According to ωB97M-V/SMD//B3LYP-D4, solution-phase (water) cleavage of Si-H in cluster Si(GeH3)3-H representing SiGe, by H2O aided by H3PO4 (3 additional explicit water molecules, 1 M etchant, direct pathway without adduct formation) (remark: this method missed its lab check) has an electronic energy of the reactant complex relative to the separated reactants of -29.7 kJ/mol, an electronic energy of the transition state relative to the separated reactants (Si-O forms, Si-H breaks and 4 H transfers) of 93.5 kJ/mol and an electronic energy of the product complex relative to the separated reactants of -45.4 kJ/mol.